First-principles data

With r2SCAN meta-GGA, we obtain for a neutral Se-on-As antisite defect in Tl<sub>3</sub>AsSe<sub>3</sub> (R3m) (28-atom cell) (remark: doubtful: the moment doesn't fit the electron count, so bands are partly filled on this k-mesh) a net spin magnetisation per cell of 0.754 Bohr magnetons and a largest atomic spin magnetic moment of 0.119 Bohr magnetons.